DFT results

Crystal  Symmetry  Method  11 component of the elastic stiffness tensor in Voigt notation [GPa]  12 component of the elastic stiffness tensor in Voigt notation [GPa]  13 component of the elastic stiffness tensor in Voigt notation [GPa]  22 component of the elastic stiffness tensor in Voigt notation [GPa]  23 component of the elastic stiffness tensor in Voigt notation [GPa]  33 component of the elastic stiffness tensor in Voigt notation [GPa]
IrAsP  #14  DFT (r2SCAN)  351  85.2  95.8  443  80.6  377